Simulation summary

At the r2SCAN+rVV10 shifted to the HSE06 gap level, Rb3La2CeTe6 (space group C2/m) shows a calculated onset above band gap of 1.40 eV, an onset of direct absorption at 10 per μm of 4.03 eV, a direct absorption at 589 nm of 0.00 per μm and an efficiency of an ideal solar cell 0.5 μm thick by direct absorption of 1.9 %.

According to DFT-r2SCAN, UCu2P2 (space group P-3m1) has a unscreened plasma energy of free electrons of 1.98 eV, a least unscreened plasma energy over polarisations of 0.32 eV, a lowest plasmon of 17.94 eV, a sunlight absorbed by an opaque piece of 54 %, a daylight through a 10 nm film of 28 % and a width of hyperbolic range of 0.00 eV.